{"compound": "fluorinated rutile SnO2(110), with 9.3 F per nm²", "system": "ligand transfer F* + HBr → Br* + HF, which hands Br to a top Sn atom (originally bonded to 5 O and 1 F), 1.29 nm² cell", "method": "HSE06-D3(BJ)//r²SCAN+rVV10", "remark": "r2SCAN+rVV10 missed its lab check on barriers; sensitive to the slab's thickness", "intrinsic barrier from the adsorbed state [eV]": 0.94, "E_TS relative to the separated reactants [eV]": 0.59, "reverse activation energy from the adsorbed products [eV]": 1.47}
{"compound": "α-Al2O3", "space_group": "R-3c", "system": "Ga on Al's site next to a vacancy of Al, charge -1, spin 1, about C1 symmetry, nucleus: Al with 6 O at 1.83 to 1.96 Å, 1.87 Å from the atom with the most spin", "method": "DFT-HSE06", "remark": "the isotropic part lacks core polarization", "isotropic ²⁷Al HFCC [MHz]": -12.2, "²⁷Al dipolar hyperfine coupling b (A_∥ = a_iso + 2b) [MHz]": 0.62}
{"compound": "gas-phase reaction Cr(CO)5(PF3) → Cr(CO)4(PF3) + CO", "method": "a collision-limit estimate on PBE0-D3(BJ)", "remark": "not checked against measurements", "log10 of an upper bound on the high-pressure rate constant in s⁻¹ at 200 °C": -2.5, "log10 of an upper bound on the high-pressure rate constant in s⁻¹ at 300 °C": 1.2, "log10 of an upper bound on the high-pressure rate constant in s⁻¹ at 400 °C": 3.8}
{"compound": "Zr(NEtMe)4 adsorbed on bare β-Si3N4(0001)", "system": "coverage 0.67 per nm², intact", "method": "ωB97M-V//r²SCAN+rVV10", "remark": "not checked against measurements; partly dissociated, with a bond stretched by over 18%; the surface is metastable, as it has a lower form", "energy of adsorption, negative when adsorption is favorable [eV]": -8.95}
{"compound": "bare tetragonal W2N(001), of the β-Mo2N type", "system": "ordered monolayer of the carboxylic acid C19H38O2 (R-COOH → RCOO* + ½ H2, R = octadecyl), 5.46 molecules per nm², 1 per cell", "method": "optB88-vdW on rev-vdW-DF2 geometries", "remark": "not checked against measurements; the uncoated surface has a lower, rebuilt form", "average reaction energy per adsorbate (uncoated surface and gas as reference, negative = favourable) [eV]": -4.98}
{"compound": "the reaction MoO2Br2* → MoOBr2* + O* on Mo(321) precovered with 16.2 B per nm²", "system": "1.11 nm² cell", "method": "rev-vdW-DF2", "remark": "this method missed its lab check on clean surfaces' barriers; the barrier may be too high, as the path starts above the reactants' lowest state; the surface itself rearranges; the layer rearranges into a higher form than its reference, and a lower one may exist; the search may have missed a lower arrangement of the layer; a lower path, on which other bonds change too, may exist; further bonds break past the saddle", "apparent activation barrier, referenced to the gas-phase reactant [eV]": -2.55, "E_TS(covered) − E_TS(clean), both relative to the gas phase [eV]": 3.70}
{"compound": "AlN", "system": "(Sc_Al + H_i) complex, charge 0, spin 1/2, about Cs symmetry, nucleus: N with 4 Al at 1.88 to 1.91 Å, 2.33 Å from the atom with the most spin", "method": "r²SCAN on HSE06 geometries", "remark": "this charge is never the stable one", "C_Q(¹⁴N) [MHz]": 0.08, "Voronoi spin population of the atom [electrons]": 0.056}
{"compound": "orthorhombic Hf0.5Zr0.5O2(100) on amorphous SiO2", "system": "Si atom (bonded to 3 O at 1.53 to 1.56 Å; 2.0 Å from the defect's centre; 5.8 Å into the amorphous SiO2 from the interface) at an O vacancy (charge +2; 5.8 Å into the amorphous SiO2 from the interface) in a stack", "method": "HSE06 ΔSCF", "remark": "atoms' shifts narrowly missed their lab check; one small model of the interface; the alloy is an ordered stand-in; the frozen core made Si's shifts 12% too large in test molecules", "ΔBE (Si 2p, same atom, with defect minus without) [eV]": 3.06}